First-principles data

r²SCAN+rVV10 run on TcCo3P2 [Pmc21, No. 26] finished: formation energy = -0.49 eV/atom